rev-vdW-DF2 predicts that the CHNH* fragmentation step giving CH* + NH* on a TiN(100) slab with an N/Ti mixed termination has a breaking C-N bond distance at the TS of 2.23 Å, a magnitude of the imaginary frequency at the transition state in the rigid-slab approximation of 195 1/cm, a q_Bader(ads) at the TS of -0.64 e and a change in forward activation energy on including zero-point energy of -0.07 eV. rev-vdW-DF2 gives CH3N* → CH3* + N* on Al/Rh-terminated RhAl(110) a breaking C-N bond distance at the TS of 2.05 Å, a magnitude of the imaginary frequency at the transition state in the rigid-slab approximation of 530 1/cm, a q_Bader(ads) at the TS of -1.48 e and a change in forward activation energy on including zero-point energy of -0.10 eV. rev-vdW-DF2 gives CH3N(a) → CH3(a) + N(a) on the Mo(110) facet a breaking C-N bond distance at the TS of 2.06 Å, a magnitude of the imaginary frequency at the transition state in the rigid-slab approximation of 577 1/cm, a q_Bader(ads) at the TS of -1.14 e and a change in forward activation energy on including zero-point energy of -0.12 eV. rev-vdW-DF2 gives the elementary step CH3N* + * → CH3* + N* on NiSi2(111) with Si termination a breaking C-N bond distance at the TS of 2.20 Å, a magnitude of the imaginary frequency at the transition state in the rigid-slab approximation of 498 1/cm, a q_Bader(ads) at the TS of -1.51 e and a change in forward activation energy on including zero-point energy of -0.12 eV. rev-vdW-DF2 gives decomposition of surface-bound CNH2 to surface NH2 and a C adatom on Si-terminated tetragonal WSi2(112) (remark: the surface itself rearranges) a breaking C-N bond distance at the TS of 1.96 Å, a magnitude of the imaginary frequency at the transition state in the rigid-slab approximation of 415 1/cm, a q_Bader(ads) at the TS of -2.03 e and a change in forward activation energy on including zero-point energy of -0.05 eV. rev-vdW-DF2 gives the surface reaction HCN* → CH* + N* on the Si-terminated IrSi(011) surface (axes b < a < c) (remark: a much lower path may exist) a breaking C-N bond distance at the TS of 1.93 Å, a magnitude of the imaginary frequency at the transition state in the rigid-slab approximation of 453 1/cm, a q_Bader(ads) at the TS of -1.95 e and a change in forward activation energy on including zero-point energy of -0.06 eV. rev-vdW-DF2 predicts that CH3N_ads → CH3_ads + N_ads on silicon-terminated TiSi2(111) with the C54 structure has a breaking C-N bond distance at the TS of 2.02 Å, a magnitude of the imaginary frequency at the transition state in the rigid-slab approximation of 545 1/cm, a q_Bader(ads) at the TS of -1.80 e and a change in forward activation energy on including zero-point energy of -0.12 eV. rev-vdW-DF2 predicts that CNH2* dissociation into NH2* and C* on Rh(111) with 4.0 preadsorbed C atoms per nm² (periodic surface cell of 1.01 square nanometres) (remark: the layer rearranges into a higher form than its reference, and a lower one may exist) has a breaking C-N bond distance at the TS of 2.16 Å, a magnitude of the imaginary frequency at the transition state in the rigid-slab approximation of 327 1/cm, a q_Bader(ads) at the TS of -0.40 e and a change in forward activation energy on including zero-point energy of -0.06 eV. rev-vdW-DF2 gives the CH2NH* → CH2* + NH* step on ruthenium/silicon-terminated CsCl-type RuSi(110) a breaking C-N bond distance at the TS of 2.19 Å, a magnitude of the imaginary frequency at the transition state in the rigid-slab approximation of 383 1/cm, a q_Bader(ads) at the TS of -1.19 e and a change in forward activation energy on including zero-point energy of -0.12 eV. rev-vdW-DF2 predicts that splitting of CH2NH2* into co-products CH2* and NH2* on the (111) face of nickel has a breaking C-N bond distance at the TS of 1.97 Å, a magnitude of the imaginary frequency at the transition state in the rigid-slab approximation of 465 1/cm, a q_Bader(ads) at the TS of -0.40 e and a change in forward activation energy on including zero-point energy of -0.15 eV. rev-vdW-DF2 predicts that the reaction CN* → C* + N* on Si-terminated hexagonal MoSi2(10-11) (remark: a much lower path may exist) has a breaking C-N bond distance at the TS of 2.00 Å, a magnitude of the imaginary frequency at the transition state in the rigid-slab approximation of 217 1/cm, a q_Bader(ads) at the TS of -3.61 e and a change in forward activation energy on including zero-point energy of -0.05 eV.